Rb3KRu2O8 (P-3m1)
functional: DFT (r2SCAN)
density-of-states mass of conduction electrons: 8.8 mₑ
Nc at 300 K: 6.6e+20 cm⁻³
separation between the lowest conduction band and the next one of the same spin: 0.01 eV
hole effective mass mp*: 23 mₑ
hole DOS effective mass: 16 mₑ
300 K effective density of valence-band states NV: 1.6e+21 cm⁻³

AcScNpO6 (P-31c)
functional: DFT (r2SCAN)
density-of-states mass of conduction electrons: 21 mₑ
Nc at 300 K: 2.4e+21 cm⁻³
separation between the lowest conduction band and the next one of the same spin: 0.00 eV
ΔE from CBM to opposite-spin CBM: 0.08 eV
hole DOS effective mass: 17 mₑ
300 K effective density of valence-band states NV: 1.8e+21 cm⁻³

Ba2(O2)F2 (C2/m)
functional: DFT (r2SCAN)
density-of-states mass of conduction electrons: 2.9 mₑ
Nc at 300 K: 1.2e+20 cm⁻³
gap to the next-higher conduction band: 0.81 eV
hole effective mass mp*: 8.2 mₑ
hole DOS effective mass: 16 mₑ
300 K effective density of valence-band states NV: 1.6e+21 cm⁻³

Rb3H3P2O8 (C2/m)
functional: DFT (r2SCAN)
density-of-states mass of conduction electrons: 0.48 mₑ
Nc at 300 K: 8.3e+18 cm⁻³
gap to the next-higher conduction band: 1.99 eV
hole effective mass mp*: 6.9 mₑ
hole DOS effective mass: 13 mₑ
300 K effective density of valence-band states NV: 1.2e+21 cm⁻³

KMgRuCl6 (P312)
functional: r2SCAN+rVV10
density-of-states mass of conduction electrons: 12 mₑ
Nc at 300 K: 9.9e+20 cm⁻³
separation between the lowest conduction band and the next one of the same spin: 0.00 eV
hole effective mass mp*: 33 mₑ
hole DOS effective mass: 16 mₑ
300 K effective density of valence-band states NV: 1.6e+21 cm⁻³

RbCrP2Se5S2 (C2)
functional: r2SCAN+rVV10
density-of-states mass of conduction electrons: 8.8 mₑ
Nc at 300 K: 6.6e+20 cm⁻³
separation between the lowest conduction band and the next one of the same spin: 0.01 eV
hole effective mass mp*: 1.7 mₑ
hole DOS effective mass: 4.3 mₑ
300 K effective density of valence-band states NV: 2.2e+20 cm⁻³

RaSrCaSeO6 (F-43m)
functional: DFT (r2SCAN)
density-of-states mass of conduction electrons: 0.51 mₑ
Nc at 300 K: 9.2e+18 cm⁻³
gap to the next-higher conduction band: 2.73 eV
hole effective mass mp*: 2.7 mₑ
hole DOS effective mass: 8.6 mₑ
300 K effective density of valence-band states NV: 6.3e+20 cm⁻³

LiZnAlF6 (P-31c)
functional: DFT (r2SCAN)
density-of-states mass of conduction electrons: 0.62 mₑ
Nc at 300 K: 1.2e+19 cm⁻³
gap to the next-higher conduction band: 1.18 eV
hole effective mass mp*: 15 mₑ
hole DOS effective mass: 20 mₑ
300 K effective density of valence-band states NV: 2.2e+21 cm⁻³